Simulation summary

At the DFT-r2SCAN level, L-LiTa3O8 shows a mean bond length at the Ta site for 5-fold coordination of 1.961 Å.